{"compound": "gas-phase dissociation AsCl2(NEt2) → AsCl(NEt2) + Cl", "method": "CCSD(T)//ωB97X-D3(BJ)", "remark": "not checked against measurements", "ΔE_diss(0 K) [eV]": 3.30}
{"compound": "gas-phase dissociation Y(NMe2)3 → Y(NMe2)2 + NMe2", "method": "PBE0-D3(BJ)//ωB97X-D3(BJ)", "remark": "not checked against measurements", "ΔE_diss(0 K) [eV]": 3.34}
{"compound": "the gas-phase dissociation MgCp(OSiMe3) → Mg(OSiMe3) + Cp", "method": "B2GP-PLYP-D3(BJ)//ωB97X-D3(BJ)", "remark": "not checked against measurements", "ΔE_diss(0 K) [eV]": 3.56}
{"compound": "gas-phase dissociation Fe(CO)3(py) → Fe(CO)2(py) + CO", "system": "py: pyridine", "method": "B2GP-PLYP-D3(BJ)//ωB97X-D3(BJ)", "remark": "not checked against measurements; spin-contaminated", "ΔE_diss(0 K) [eV]": 1.96}
{"compound": "gas-phase dissociation Co(CO)2(NO)(py) → Co(CO)(NO)(py) + CO", "system": "py: pyridine", "method": "ωB97M-V//ωB97X-D3(BJ)", "remark": "not checked against measurements; spin-contaminated", "ΔE_diss(0 K) [eV]": 1.01}
{"compound": "the gas-phase dissociation MoCl4Br → MoCl3Br + Cl", "method": "CCSD(T)//ωB97X-D3(BJ)", "remark": "not checked against measurements; some of this molecule's thresholds have a large triples correction", "ΔE_diss(0 K) [eV]": 1.86}
{"compound": "gas-phase dissociation SbH(iPr)2 → Sb(iPr)2 + H", "method": "B2GP-PLYP-D3(BJ)//ωB97X-D3(BJ)", "remark": "not checked against measurements", "ΔE_diss(0 K) [eV]": 2.75}
{"compound": "gas-phase dissociation BMe2Ph → BMePh + CH3", "method": "B2GP-PLYP-D3(BJ)//ωB97X-D3(BJ)", "remark": "not checked against measurements", "ΔE_diss(0 K) [eV]": 4.33}
{"compound": "gas-phase dissociation AlMe3(thf) → AlMe2(thf) + CH3", "system": "thf: tetrahydrofuran", "method": "CCSD(T)//ωB97X-D3(BJ)", "remark": "not checked against measurements", "ΔE_diss(0 K) [eV]": 3.68}
{"compound": "the gas-phase dissociation TeH(NHtBu) → TeH + NHtBu", "method": "B2GP-PLYP-D3(BJ)//ωB97X-D3(BJ)", "remark": "not checked against measurements", "ΔE_diss(0 K) [eV]": 1.95}
{"compound": "gas-phase dissociation W(O)Et4 → W(O)Et3 + C2H5", "method": "PBE0-D3(BJ)//ωB97X-D3(BJ)", "remark": "not checked against measurements", "ΔE_diss(0 K) [eV]": 1.72}
{"compound": "gas-phase dissociation AsMe2(NiPr2) → AsMe2 + NiPr2", "method": "r²SCAN-D4//ωB97X-D3(BJ)", "remark": "not checked against measurements", "ΔE_diss(0 K) [eV]": 2.06}
{"compound": "gas-phase dissociation Sc(OEt)3 → Sc(OEt)2 + OEt", "method": "ωB97M-V//ωB97X-D3(BJ)", "remark": "not checked against measurements; a structure keeps a stray imaginary mode", "ΔE_diss(0 K) [eV]": 4.82}
{"compound": "gas-phase dissociation Co(CO)(NO)(PMe3) → Co(CO)(NO) + PMe3", "method": "PBE0-D3(BJ)//ωB97X-D3(BJ)", "remark": "not checked against measurements", "ΔE_diss(0 K) [eV]": 1.67}
{"compound": "gas-phase dissociation AsCl2(NHtBu) → AsCl2 + NHtBu", "method": "CCSD(T)//ωB97X-D3(BJ)", "remark": "not checked against measurements", "ΔE_diss(0 K) [eV]": 2.88}
{"compound": "gas-phase dissociation AlMe2(CH2SiMe3) → AlMe(CH2SiMe3) + CH3", "method": "CCSD(T)//ωB97X-D3(BJ)", "remark": "not checked against measurements", "ΔE_diss(0 K) [eV]": 3.53}